DFT results

With r²SCAN+rVV10, we obtain for a single Cu adatom at an Ni-substituted A-type step of Cu(111), with every second edge atom replaced by Ni (remark: the added element's arrangement is assumed) a d(Cu)_min at the bottom of the step of 2.37 angstrom, an AIM atomic charge at the step's foot of 0.02 e and a Hirshfeld spin moment, absolute value, at the step's foot of 0.00 μB.